With hybrid DFT (HSE06), we obtain for a neutral O self-interstitial in VLiO2 in No. 141 (periodic cell with 32 atoms) a density of states within about 0.4 eV of the Fermi energy of 0.010 states/eV per atom, a total magnetization of the cell of 0.000 Bohr magnetons and a highest spin moment of any atom of 1.570 Bohr magnetons.
Calculations on a neutral Al-on-Ti antisite in TiRu3Al2 in P4/mmm (24-atom cell) with DFT (PBEsol) yield a density of states within about 0.4 eV of the Fermi energy of 0.679 states/eV per atom.
With r2SCAN+SOC, we obtain for IrY3 in No. 62 a density of states within about 0.4 eV of the Fermi energy of 0.932 states/eV per atom.
Calculations on ordered Hf4.5Zr6.5TaN12 in No. 157 (closely spaced dopants) with r2SCAN+SOC yield a density of states within about 0.4 eV of the Fermi energy of 0.259 states/eV per atom.
Calculations on a Lu-for-Zr substitution (next to 4 Hf, 4 Zn and 4 Zr) in Zn3Zr4Hf in No. 123 (1 of 16 replaced) with DFT (PBEsol) yield a density of states within about 0.4 eV of the Fermi energy of 0.832 states/eV per atom.
With r2SCAN+D3(BJ), we obtain for a neutral O interstitial in TaHf3Se8 in No. 164 (periodic cell with 36 atoms) a density of states within about 0.4 eV of the Fermi energy of 0.215 states/eV per atom.
Calculations on a Na-for-Sr substitution in MoCoSr2O6 in No. 87 (1 of 6 replaced) with DFT (r2SCAN) (remark: not the ground state; doubtful: two programs disagree under PBEsol) yield a density of states within about 0.4 eV of the Fermi energy of 0.183 states/eV per atom, a spin polarization around the Fermi energy of -95.51 % and a total magnetization of the cell of 10 Bohr magnetons.
With hybrid DFT (HSE06), we obtain for a Rh-for-In substitution in Ni3Sn-type InNi3 (1 of 6 replaced) a density of states within about 0.4 eV of the Fermi energy of 0.354 states/eV per atom and a highest spin moment of any atom of 0.816 Bohr magnetons.
With DFT (PBEsol), we obtain for In4Cu3Ni5 in No. 10 a density of states within about 0.4 eV of the Fermi energy of 0.518 states/eV per atom.
With GFN1-xTB (tight binding), we obtain for a neutral vacant Si site (site 9 of 9) in ordered Ge0.5Si4.5C in No. 25 (periodic cell with 48 atoms) a density of states within about 0.4 eV of the Fermi energy of 0.160 states/eV per atom.
Calculations on N substituting for Se (next to 2 Ti and 1 Zr) in ZrTiSe4 in P2/m (1 in 16) with optB86b-vdW yield a density of states within about 0.4 eV of the Fermi energy of 0.224 states/eV per atom.
Calculations on a (001) slab of SnAu in No. 62 (thickness t = 8.3 Å) with DFT (r2SCAN) yield a density of states within about 0.4 eV of the Fermi energy of 0.432 states/eV per atom.
With DFT (PBEsol), we obtain for neutral Pt on the Ni site (site 4 of 8) in Ni12Pd2PtFe in No. 25 (periodic cell with 32 atoms) a density of states within about 0.4 eV of the Fermi energy of 1.397 states/eV per atom, a spin polarization around the Fermi energy of -59.39 % and a highest spin moment of any atom of 2.866 Bohr magnetons.
With r2SCAN-L, we obtain for Al3Cu2Sr in No. 63 a density of states within about 0.4 eV of the Fermi energy of 0.234 states/eV per atom.
With DFT (PBEsol), we obtain for ordered Hf0.5Ti2.5ZrO in No. 139 a density of states within about 0.4 eV of the Fermi energy of 0.919 states/eV per atom and a mixing enthalpy with respect to Pm-3m Hf3ZrO and Pm-3m Ti3ZrO of 12.90 meV atom⁻¹.
Calculations on Sn2InCu6Pd6 in No. 12 with DFT (PBEsol) yield a density of states within about 0.4 eV of the Fermi energy of 0.398 states/eV per atom and a mixing enthalpy with respect to C2/m Pd2Cu2Sn and C2/m Pd2Cu2In of 1.589 meV atom⁻¹.
With DFT (PBEsol), we obtain for a neutral vacant Pt site (site 3 of 5) in GaPd3Pt12 in No. 123 (periodic cell with 32 atoms) a density of states within about 0.4 eV of the Fermi energy of 1.242 states/eV per atom.
With DFT (r2SCAN), we obtain for Ti4MnSe8 in I-4m2 a density of states within about 0.4 eV of the Fermi energy of 0.501 states/eV per atom, a spin polarization around the Fermi energy of 76.45 % and a highest spin moment of any atom of 4.299 Bohr magnetons.
Calculations on As9Se2S4 in No. 2 with HSE06+D3(BJ) yield a density of states within about 0.4 eV of the Fermi energy of 0.321 states/eV per atom.
Calculations on Mg3NbIr4 in P4/mmm with HISS yield a density of states within about 0.4 eV of the Fermi energy of 0.207 states/eV per atom.
With rVV10, we obtain for AsS in C2/m a density of states within about 0.4 eV of the Fermi energy of 0.128 states/eV per atom, a G_VRH of 10.12 GPa, an E_VRH of 26.62 GPa and a Hill-averaged Poisson ratio of 0.316.
Calculations on La substituting for Y in YFe2Ga2C in P4/mmm (1 in 4) with OFR2 yield a density of states within about 0.4 eV of the Fermi energy of 0.638 states/eV per atom.
With vdW-DF-cx, we obtain for a Fe-for-Pt substitution in InPt2Mg in No. 123 (1 of 16 replaced) a density of states within about 0.4 eV of the Fermi energy of 0.364 states/eV per atom, a spin polarization around the Fermi energy of -12.26 %, a total magnetization of the cell of 1.738 Bohr magnetons and a highest spin moment of any atom of 2.200 Bohr magnetons.
Calculations on a neutral Sc-on-Zr antisite in Sc2ZrPd in P4/mmm (32-atom cell) with DFT (r2SCAN) yield a density of states within about 0.4 eV of the Fermi energy of 1.026 states/eV per atom.